Simulation summary

crystal	space group	functional	remark	enthalpy of mixing ΔH_mix from the Fm-3m end members SnSe and SnS [meV atom⁻¹]
Sn4Se3S	Pm-3m	r2SCAN	doubtful: it includes the strain energy of another functional's geometry	9.865
ordered SnSe₀.₅S₀.₅	#123	HSE06	doubtful: it includes the strain energy of another functional's geometry	14.64